Calculated properties

DFT-r2SCAN gives Ca2FeH6 (#225) (in the Ca2OsH6 lattice) a calculated smallest direct gap of 1.755 eV.